Simulation summary

Ru (20-21) GB + O interstitial (site #1) | r²SCAN | excess volume 0.386 Å | GB resistance-area product (RA) 0.8229 fΩ m²